r²SCAN predicts that KRhF6 in R-3, rhombohedral has a dE_g/dP of -14.2 meV/GPa, a computed hydrostatic deformation potential of the gap (dE_g/dlnV) of 0.29 eV, a computed change in the smallest direct energy gap per unit volumetric strain of 0.16 eV, a d ln μ/d ln V of the magnetic moment μ of 0.06 and an incompressibility K of 20.7 GPa.
r²SCAN gives BiMg2O4 in C2/m, monoclinic a T_lum (film thickness 10 nm) of 88 %, an energy width ΔE of the hyperbolic window of 1.01 eV and an average interband ε₂ between 800 and 2500 nm of 0.00.
r²SCAN gives YCuAu in P-6m2, hexagonal a single-crystal elastic constant C11 of 156 GPa, a single-crystal elastic constant C12 of 124 GPa, a single-crystal elastic constant C13 of 64.3 GPa, a single-crystal elastic constant C33 of 106 GPa and a single-crystal elastic constant C44 of 20.6 GPa.
r²SCAN predicts that CaCoGe2 in Cmcm, orthorhombic has an ε_1 at 633 nm of 2.7 and an ε_2 at 633 nm of 11.